Computed values

Hg3ZnSe4 (Amm2)
functional: r2SCAN meta-GGA
cell volume per atom: 28 Å3/atom